Relaxed structures from a DFT study of the aqueous cleavage of the Ga-O bond of GaCl2(H2O)-OGa(OH)2(H2O) (a cluster model of Ga2O3) by F⁻; 3 further explicit waters

They can include metastable forms and fragments. Learned potentials proposed many of the starting structures.

The reactants' complex (2 Cl, 1 F, 2 Ga, 12 H and 8 O atoms, charge -1, singlet), relaxed in B3LYP-D4 in a continuum of water:
25
pbc="F F F"
O 0.139 0.041 -2.412
Ga 1.147 1.042 -1.227
O 0.049 2.459 -0.758
O 2.873 1.457 -1.717
O 1.425 -0.037 0.347
Ga 0.792 0.283 2.085
O -1.072 -0.104 2.03
Cl 1.091 2.378 2.653
Cl 1.712 -1.137 3.482
F -1.476 -2.228 0.912
O -2.204 -0.83 -1.296
O -2.21 1.427 0.298
O 0.89 -2.553 -0.108
H -1.344 -0.581 -1.719
H 0.487 3.086 -0.163
H 1.41 -3.156 0.444
H 2.893 2.002 -2.517
H 1.301 -1.021 0.135
H -1.257 -1.049 1.595
H -1.958 -1.409 -0.538
H -2.356 0.681 -0.336
H -1.562 0.556 1.415
H -1.409 1.888 -0.073
H -0.021 -2.535 0.298
H 0.659 -0.662 -2.829

The products' complex (2 Cl, 1 F, 2 Ga, 12 H and 8 O atoms, charge -1, singlet), relaxed in B3LYP-D4 in a continuum of water:
25
pbc="F F F"
O 1.337 -0.85 -0.604
Ga 0.344 0.163 -1.928
O 0.522 -0.959 -3.377
O 1.152 1.825 -2.007
O -1.378 0.515 -1.356
Ga -1.3 -2.125 1.658
O 0.036 -2.748 0.546
Cl -3.174 -1.679 0.568
Cl -1.673 -3.444 3.387
F -0.647 -0.545 2.341
O -1.492 1.82 1.013
O 1.84 0.486 1.583
O 1.036 2.881 0.524
H 0.825 -1.641 -0.216
H -0.054 -0.69 -4.109
H 1.135 2.576 -0.413
H 2.032 1.785 -2.409
H -1.883 -0.293 -1.171
H -0.266 -3.461 -0.038
H -1.264 1.092 1.621
H -1.491 1.374 0.124
H 1.626 1.409 1.288
H 1.024 0.174 2.022
H 0.105 2.641 0.743
H 1.61 -0.307 0.207

An intermediate (2 Cl, 1 F, 2 Ga, 12 H and 8 O atoms, charge -1, singlet), relaxed in B3LYP-D4 in a continuum of water:
25
pbc="F F F"
O -0.761 1.743 1.203
Ga 0.055 1.817 -0.459
O 1.061 3.316 -0.823
O -1.302 1.575 -1.689
O 1.266 0.316 -0.564
Ga 2.741 -0.004 0.542
O 0.112 -1.952 -1.103
Cl 3.666 1.926 1.057
Cl 4.118 -1.426 -0.405
F 2.108 -0.759 2.084
O -0.068 -2.414 1.616
O -2.135 -0.605 1.42
O -2.385 -0.837 -1.38
H -0.118 1.846 1.922
H 1.91 3.295 -0.354
H -3.132 -1.002 -1.974
H -1.005 1.746 -2.595
H -0.815 -1.687 -1.308
H -2.054 0.085 -1.581
H 0.707 -1.873 1.869
H -0.827 -1.779 1.635
H 0.805 -0.555 -0.825
H -2.368 -0.758 0.48
H -1.645 0.257 1.398
H 0.068 -2.27 -0.168

An intermediate (2 Cl, 1 F, 2 Ga, 12 H and 8 O atoms, charge -1, singlet), relaxed in B3LYP-D4 in a continuum of water:
25
pbc="F F F"
O 2.601 -0.934 -0.146
Ga 0.893 -0.361 -0.586
O -0.32 -1.675 -0.089
O 0.562 1.166 0.598
O 0.713 0.232 -2.285
Ga -0.706 0.797 -3.238
O -2.794 -0.616 0.001
Cl -0.095 1.371 -5.296
Cl -2.415 -0.638 -3.37
F -1.44 2.333 -2.511
O 0.923 0.411 3.093
O 2.712 -1.523 2.464
O -1.873 1.964 0.14
H 3.282 -0.297 -0.411
H -0.062 -2.1 0.743
H 0.661 0.919 1.571
H -0.379 1.531 0.471
H -3.056 -0.686 -0.933
H -1.893 -1.043 0.02
H 0.114 0.015 3.453
H 1.546 -0.351 2.952
H 2.713 -1.349 1.481
H 2.402 -2.436 2.561
H -2.3 1.07 0.125
H -1.79 2.201 -0.809

A reactant or product on its own (2 Cl, 2 Ga, 6 H and 5 O atoms, singlet), relaxed in B3LYP-D4 in a continuum of water:
15
pbc="F F F"
O 1.676 0.951 2.424
Ga 1.214 0.053 0.914
O 1.095 1.254 -0.623
O 2.348 -1.328 0.574
O -0.64 -0.435 0.905
Ga -1.889 -0.538 -0.542
O -1.164 0.769 -1.64
Cl -3.871 -0.011 0.248
Cl -1.831 -2.561 -1.403
H 1.085 1.699 2.597
H 0.214 1.114 -1.157
H -0.931 -0.863 1.729
H 2.061 -1.847 -0.192
H 1.839 1.193 -1.247
H -1.203 0.55 -2.585
